DFT results

Formula & Symmetry & System & Method & Remark & Result \\
\hline
Ga/Ta co-substituted ZrO$_{2}$ (monoclinic, P21/c) with cation fractions of 3.12% and 3.12%, respectively & - & fully relaxed, single Zr$_{30}$GaTaO$_{64}$ SQS & r2SCAN+rVV10 & not checked against measurements & energy above the polar orthorhombic phase (Pca2_1) -34.1 meV per formula unit \\
reduced-density amorphous InGaZnO$_{4}$ (ρ = 4.75 g cm⁻³) & - & O atom (bonded to 3 In; 2.85 Å from the defect) at interstitial H (charge -1; as H on metal; nearest metals Ga at 1.6 Å, In at 2.2 Å, Zn at 3.5 Å, Zn at 3.8 Å and In at 4.0 Å) & LAK on r2SCAN geometries & such values missed their lab check; a learned potential made the glass; usually not the lowest form at this charge & C_Q(¹⁷O) 3.25 MHz \\
wurtzite AlN co-doped with Ca (16.7% of cation sites) and Si (16.7% of cation sites) & - & (0001) thin film under +1% biaxial strain, one quasirandom Al$_{32}$Ca$_{8}$Si$_{8}$N$_{48}$ supercell, monodomain state & DFT (PBEsol) & not checked against measurements & elastic stiffness coefficient c11 (Voigt notation) 281 GPa; elastic stiffness coefficient c12 (Voigt notation) 115 GPa; elastic stiffness coefficient c13 (Voigt notation) 99 GPa; elastic stiffness coefficient c33 (Voigt notation) 260 GPa; elastic stiffness coefficient c44 (Voigt notation) 89 GPa \\
monoclinic HfO2 & P21/c & Cu on Hf's site, net spin 2 μB at charge -1 and 1 μB at charge -2, in a metastable form at charge -1 & DFT (r2SCAN) & - & mass-weighted displacement ΔQ between charge states -1 and -2 7.69 amu^½ Å; max. atomic displacement, -1/-2 0.81 Å \\